compound  system  theory  remark  result
amorphous In-Ga-Zn oxide (In:Ga:Zn = 5:1:6)  O atom (bonded to 3 In and 1 Ga; 2.83 Å from the defect) at interstitial H (charge -1; as H on metal; nearest metals In at 1.8 Å, In at 1.9 Å, In at 2.8 Å, Ga at 3.1 Å and In at 3.5 Å)  LAK on r2SCAN geometries  such values missed their lab check; a learned potential made the glass; usually not the lowest form at this charge; includes a lasting rearrangement of the glass  ¹⁷O NMR quadrupolar coupling parameter C_Q -1.56 MHz
a-GaZnO (Ga:Zn = 2:1)  O atom (of a hydroxyl; neighbours Zn at 1.91 Å (which has 4 O), Ga at 2.03 Å (5 O); H at 0.974 Å; 0.97 Å from the defect) at interstitial H (charge +1; as a hydroxyl; nearest metals Zn at 2.4 Å, Zn at 2.5 Å, Ga at 2.6 Å, Zn at 2.7 Å and Ga at 3.0 Å)  DFT-r2SCAN  such values missed their lab check; a learned potential made the glass; includes a lasting rearrangement of the glass; the sign means little, as η is near 1  ¹⁷O NMR quadrupolar coupling parameter C_Q 5.95 MHz; asymmetry parameter of the nuclear quadrupole interaction 0.80
a-InZnO (In:Zn = 1:2)  O atom (bonded to 1 In and 3 Zn; 3.42 Å from the defect) at an O vacancy (charge +2; the missing O was bonded to 2 In and 2 Zn; nearest metals Zn at 2.1 Å, Zn at 2.3 Å, In at 2.4 Å, In at 2.4 Å and Zn at 2.8 Å)  LAK on r2SCAN geometries  such values missed their lab check; a learned potential made the glass; includes a lasting rearrangement of the glass  ¹⁷O NMR quadrupolar coupling parameter C_Q -1.78 MHz
amorphous In-Ga-Zn oxide (In:Ga:Zn = 2:3:1)  O atom (bonded to 2 In and 1 Ga; 3.11 Å from the defect) at an O vacancy holding one H (charge -1; as H on metal; the missing O was bonded to 1 In and 2 Ga; nearest metals In at 1.8 Å, Ga at 1.8 Å, Ga at 2.4 Å, Zn at 2.8 Å and In at 2.9 Å)  HSE06 on r2SCAN geometries  such values missed their lab check; a learned potential made the glass; metals trap two of the electrons, and in HSE06 such forms are almost never as stable as charge +1  ¹⁷O NMR quadrupolar coupling parameter C_Q 5.32 MHz
amorphous In-Ga-Zn oxide (In:Ga:Zn = 1:2:1)  O atom (bonded to 1 In and 2 Ga; to 2 In and 2 Ga without the defect; 3.60 Å from the defect) at interstitial H (charge +1; as a hydroxyl; nearest metals Ga at 2.4 Å, Ga at 2.5 Å, Zn at 2.9 Å, In at 3.1 Å and Ga at 3.2 Å)  LAK on r2SCAN geometries  such values missed their lab check; a learned potential made the glass  ¹⁷O NMR quadrupolar coupling parameter C_Q 3.39 MHz
a-InGaO (In:Ga = 1:5)  O atom (bonded to 1 In and 2 Ga; 3.86 Å from the defect) at interstitial H (charge -1; as H on metal; nearest metals In at 1.8 Å, In at 2.0 Å, Ga at 2.8 Å, Ga at 2.8 Å and In at 3.2 Å)  DFT-r2SCAN  such values missed their lab check; a learned potential made the glass; usually not the lowest form at this charge; includes a lasting rearrangement of the glass  ¹⁷O NMR quadrupolar coupling parameter C_Q 6.56 MHz; asymmetry parameter of the nuclear quadrupole interaction 0.12
amorphous In-Ga oxide (In:Ga = 1:1)  O atom (bonded to 2 In and 1 Ga at 1.84 to 2.24 Å), defect-free, quenched sample 8  HSE06 on r2SCAN geometries  such values missed their lab check; a learned potential made the glass; the sign means little, as η is near 1  ¹⁷O NMR quadrupolar coupling parameter C_Q 4.89 MHz
a-InZnO (In:Zn = 1:5)  O atom (bonded to 4 Zn at 1.88 to 2.13 Å), defect-free quenched configuration #4  HSE06 on r2SCAN geometries  such values missed their lab check; a learned potential made the glass  ¹⁷O NMR quadrupolar coupling parameter C_Q 3.68 MHz
a-InGaO (In:Ga = 1:2)  O atom (bonded to 3 Ga; to 1 In and 2 Ga without the defect; 3.47 Å from the defect) at interstitial H (charge +1; as a hydroxyl; nearest metals Ga at 2.3 Å, Ga at 2.7 Å, In at 2.7 Å, Ga at 2.8 Å and Ga at 2.9 Å)  HSE06 on r2SCAN geometries  such values missed their lab check; a learned potential made the glass; includes a lasting rearrangement of the glass  ¹⁷O NMR quadrupolar coupling parameter C_Q 4.77 MHz
amorphous InGaZnO_x (In/Ga/Zn molar ratio 1/1/2)  O atom (bonded to 2 In and 2 Zn; 3.11 Å from the defect) at interstitial H (charge -1; as a hydroxyl; nearest metals Zn at 2.4 Å, Zn at 2.4 Å, Zn at 2.5 Å, Zn at 2.8 Å and In at 2.9 Å)  LAK on r2SCAN geometries  such values missed their lab check; a learned potential made the glass; it may ionize in a larger cell; metals trap two of the electrons, and in HSE06 such forms are almost never as stable as charge +1; includes a lasting rearrangement of the glass  ¹⁷O NMR quadrupolar coupling parameter C_Q 1.89 MHz
a-GaZnO (Ga:Zn = 1:1)  O atom (bonded to 2 Ga and 2 Zn at 1.87 to 2.21 Å), defect-free quenched configuration #8  HSE06 on r2SCAN geometries  such values missed their lab check; a learned potential made the glass; the sign means little, as η is near 1  ¹⁷O NMR quadrupolar coupling parameter C_Q -2.22 MHz
amorphous Ga2O3  O atom (bonded to 3 Ga; 2.53 Å from the defect) at an O vacancy holding one H (charge -1; as H on metal; the missing O was bonded to 3 Ga; nearest metals Ga at 1.6 Å, Ga at 1.9 Å, Ga at 2.1 Å, Ga at 3.2 Å and Ga at 3.4 Å)  DFT-r2SCAN  such values missed their lab check; a learned potential made the glass; metals trap two of the electrons  ¹⁷O NMR quadrupolar coupling parameter C_Q 6.65 MHz; asymmetry parameter of the nuclear quadrupole interaction 0.39
amorphous InGaZnO_x (In/Ga/Zn molar ratio 3/1/1)  O atom (bonded to 3 In; 2.79 Å from the defect) at an O vacancy holding one H (charge -1; as H on metal; the missing O was bonded to 2 In, 1 Ga and 1 Zn; nearest metals Zn at 2.0 Å, Ga at 2.1 Å, In at 2.3 Å, In at 2.5 Å and In at 3.2 Å)  DFT-r2SCAN  such values missed their lab check; a learned potential made the glass; it may ionize in a larger cell; metals trap two of the electrons, and in HSE06 such forms are almost never as stable as charge +1  ¹⁷O NMR quadrupolar coupling parameter C_Q 5.56 MHz; asymmetry parameter of the nuclear quadrupole interaction 0.66
a-InGaO (In:Ga = 2:1)  O atom (bonded to 1 In and 2 Ga at 1.84 to 2.26 Å), defect-free quenched configuration #5  HSE06 on r2SCAN geometries  such values missed their lab check; a learned potential made the glass  ¹⁷O NMR quadrupolar coupling parameter C_Q 4.38 MHz
a-GaZnO (Ga:Zn = 1:2)  O atom (bonded to 1 Ga and 2 Zn at 1.80 to 1.94 Å), defect-free quenched configuration #7  HSE06 on r2SCAN geometries  such values missed their lab check; a learned potential made the glass  ¹⁷O NMR quadrupolar coupling parameter C_Q -3.77 MHz
amorphous In-Zn oxide (In:Zn = 1:3)  O atom (bonded to 4 Zn; 2.62 Å from the defect) at interstitial H (charge -1; as H on metal; nearest metals Zn at 1.6 Å, Zn at 1.7 Å, Zn at 2.0 Å, Zn at 2.6 Å and Zn at 3.4 Å)  DFT-r2SCAN  such values missed their lab check; a learned potential made the glass; usually not the lowest form at this charge; the sign means little, as η is near 1  ¹⁷O NMR quadrupolar coupling parameter C_Q -2.12 MHz; asymmetry parameter of the nuclear quadrupole interaction 0.94
a-InZnO (In:Zn = 5:1)  O atom (bonded to 4 In; 2.30 Å from the defect) at an O vacancy (charge +2; the missing O was bonded to 3 In; nearest metals In at 2.3 Å, In at 2.5 Å, In at 3.0 Å, In at 3.6 Å and In at 3.7 Å)  DFT-r2SCAN  such values missed their lab check; a learned potential made the glass; includes a lasting rearrangement of the glass  ¹⁷O NMR quadrupolar coupling parameter C_Q 3.97 MHz; asymmetry parameter of the nuclear quadrupole interaction 0.46
amorphous InGaZnO_x (In/Ga/Zn molar ratio 3/2/1)  O atom (bonded to 1 In, 1 Ga and 1 Zn; 3.72 Å from the defect) at an O vacancy (charge +2; the missing O was bonded to 1 Ga and 3 Zn; nearest metals Zn at 2.4 Å, Zn at 2.5 Å, Zn at 2.6 Å, Ga at 2.7 Å and In at 3.1 Å)  HSE06 on r2SCAN geometries  such values missed their lab check; a learned potential made the glass  ¹⁷O NMR quadrupolar coupling parameter C_Q 5.25 MHz
amorphous In-Zn oxide (In:Zn = 2:1)  O atom (bonded to 3 In and 1 Zn; 2.56 Å from the defect) at an O vacancy with one H 2.7 Å away (charge -1; as H on metal; the missing O was bonded to 3 In and 1 Zn; the metals nearest to the vacant site are In at 1.5 Å, In at 2.1 Å, Zn at 2.2 Å, In at 2.4 Å and In at 3.7 Å)  LAK on r2SCAN geometries  such values missed their lab check; a learned potential made the glass; it may ionize in a larger cell; metals trap two of the electrons, and in HSE06 such forms are almost never as stable as charge +1  ¹⁷O NMR quadrupolar coupling parameter C_Q 3.01 MHz
amorphous InGaZnO_x (In/Ga/Zn molar ratio 1/1/4)  O atom (bonded to 1 In and 3 Zn at 1.96 to 2.17 Å), defect-free quenched configuration #6  DFT-r2SCAN  such values missed their lab check; a learned potential made the glass; the sign means little, as η is near 1  ¹⁷O NMR quadrupolar coupling parameter C_Q -2.39 MHz; asymmetry parameter of the nuclear quadrupole interaction 0.94
a-GaZnO (Ga:Zn = 5:1)  O atom (bonded to 2 Ga and 1 Zn; 2.94 Å from the defect) at an O vacancy (charge +2; the missing O was bonded to 3 Ga; nearest metals Ga at 2.2 Å, Ga at 2.3 Å, Ga at 2.4 Å, Ga at 2.9 Å and Ga at 3.3 Å)  DFT-r2SCAN  such values missed their lab check; a learned potential made the glass  ¹⁷O NMR quadrupolar coupling parameter C_Q 5.23 MHz; asymmetry parameter of the nuclear quadrupole interaction 0.82
amorphous In-Ga-Zn oxide (In:Ga:Zn = 2:1:1)  O atom (bonded to 2 In, 1 Ga and 1 Zn; 2.74 Å from the defect) at an O vacancy with one H 2.9 Å away (charge -1; as H on metal; the missing O was bonded to 2 In, 1 Ga and 1 Zn; the metals nearest to the vacant site are Ga at 1.6 Å, In at 1.9 Å, Zn at 2.3 Å, In at 2.3 Å and Zn at 3.0 Å)  HSE06 on r2SCAN geometries  such values missed their lab check; a learned potential made the glass; it may ionize in a larger cell; metals trap two of the electrons, and in HSE06 such forms are almost never as stable as charge +1  ¹⁷O NMR quadrupolar coupling parameter C_Q -3.34 MHz
amorphous InGaZnO_x (In/Ga/Zn molar ratio 10/1/1)  O atom (bonded to 2 In and 1 Zn; 3.30 Å from the defect) at an O vacancy holding one H (charge -1; as H on metal; the missing O was bonded to 3 In and 1 Zn; nearest metals In at 2.1 Å, In at 2.1 Å, Zn at 2.2 Å, In at 2.6 Å and Zn at 3.7 Å)  LAK on r2SCAN geometries  such values missed their lab check; a learned potential made the glass; it may ionize in a larger cell; metals trap two of the electrons, and in HSE06 such forms are almost never as stable as charge +1  ¹⁷O NMR quadrupolar coupling parameter C_Q -4.80 MHz
amorphous In-Ga-Zn oxide (In:Ga:Zn = 5:1:3)  O atom (bonded to 1 In, 1 Ga and 2 Zn; 4.00 Å from the defect) at interstitial H (charge -1; as a hydroxyl; nearest metals In at 2.5 Å, In at 2.6 Å, In at 2.6 Å, Ga at 2.7 Å and Zn at 3.0 Å)  DFT-r2SCAN  such values missed their lab check; a learned potential made the glass; it may ionize in a larger cell; metals trap two of the electrons, and in HSE06 such forms are almost never as stable as charge +1  ¹⁷O NMR quadrupolar coupling parameter C_Q -2.71 MHz; asymmetry parameter of the nuclear quadrupole interaction 0.62
amorphous InGaZnO_x (In/Ga/Zn molar ratio 1/4/1)  O atom (bonded to 2 In and 1 Ga; 3.49 Å from the defect) at an O vacancy (charge +2; the missing O was bonded to 1 In and 2 Ga; nearest metals In at 1.8 Å, Ga at 2.2 Å, Ga at 2.5 Å, In at 3.2 Å and Ga at 3.5 Å)  HSE06 on r2SCAN geometries  such values missed their lab check; a learned potential made the glass; includes a lasting rearrangement of the glass  ¹⁷O NMR quadrupolar coupling parameter C_Q 5.56 MHz
low-density amorphous structure of InGaZnO₄ at 5.53 grams per cubic centimetre  O atom (bonded to 1 In, 1 Ga and 1 Zn; 3.30 Å from the defect) at an O vacancy with one H 2.7 Å away (charge -1; as H on metal; the missing O was bonded to 2 In and 1 Zn; the metals nearest to the vacant site are Zn at 1.7 Å, In at 1.7 Å, In at 2.3 Å, Zn at 3.2 Å and In at 3.3 Å)  HSE06 on r2SCAN geometries  such values missed their lab check; a learned potential made the glass; metals trap two of the electrons, and in HSE06 such forms are almost never as stable as charge +1  ¹⁷O NMR quadrupolar coupling parameter C_Q 4.29 MHz
amorphous InGaZnO_x (In/Ga/Zn molar ratio 2/1/3)  O atom (bonded to 1 In, 1 Ga and 2 Zn; 2.53 Å from the defect) at interstitial H (charge -1; as H on metal; nearest metals Zn at 1.7 Å, Ga at 1.8 Å, In at 2.6 Å, Ga at 3.0 Å and Zn at 3.0 Å)  LAK on r2SCAN geometries  such values missed their lab check; a learned potential made the glass; usually not the lowest form at this charge  ¹⁷O NMR quadrupolar coupling parameter C_Q -2.23 MHz